Calculated properties

| Crystal | System | Method | Remark | Result |
|---|---|---|---|---|
| gaseous Nb(NtBu)Cl | name: (tert-butylimido)chloroniobium | G0W0@ωB97X-D3(BJ)//ωB97X-D3(BJ) | not checked against measurements | binding energy of occupied level 1 (counted from the highest, with levels of like energy grouped) 7.2 eV; binding energy of occupied level 2 (counted from the highest, with levels of like energy grouped) 7.4 eV; binding energy of occupied level 3 (counted from the highest, with levels of like energy grouped) 9.6 eV; binding energy of occupied level 4 (counted from the highest, with levels of like energy grouped) 11.3 eV; binding energy of occupied level 5 (counted from the highest, with levels of like energy grouped) 12.2 eV; binding energy of occupied level 6 (counted from the highest, with levels of like energy grouped) 12.3 eV |
| gaseous MoCl4Br | name: bromotetrachloromolybdenum | G0W0@ωB97X-D3(BJ)//ωB97X-D3(BJ) | not checked against measurements | binding energy of occupied level 1 (counted from the highest, with levels of like energy grouped) 9.5 eV; binding energy of occupied level 2 (counted from the highest, with levels of like energy grouped) 10.4 eV; binding energy of occupied level 3 (counted from the highest, with levels of like energy grouped) 10.7 eV; binding energy of occupied level 4 (counted from the highest, with levels of like energy grouped) 11.2 eV; binding energy of occupied level 5 (counted from the highest, with levels of like energy grouped) 11.2 eV; binding energy of occupied level 6 (counted from the highest, with levels of like energy grouped) 11.3 eV |
| gaseous AlCl(NH3) | name: amminechloroaluminium | G0W0@ωB97X-D3(BJ)//ωB97X-D3(BJ) | - | binding energy of occupied level 1 (counted from the highest, with levels of like energy grouped) 7.7 eV |
| gaseous Mo(CO)3 | name: tricarbonylmolybdenum | G0W0@ωB97X-D3(BJ)//ωB97X-D3(BJ) | not checked against measurements | binding energy of occupied level 1 (counted from the highest, with levels of like energy grouped) 8.0 eV; binding energy of occupied level 2 (counted from the highest, with levels of like energy grouped) 8.3 eV; binding energy of occupied level 3 (counted from the highest, with levels of like energy grouped) 14.1 eV; binding energy of occupied level 4 (counted from the highest, with levels of like energy grouped) 14.6 eV; binding energy of occupied level 5 (counted from the highest, with levels of like energy grouped) 15.1 eV; binding energy of occupied level 6 (counted from the highest, with levels of like energy grouped) 17.8 eV |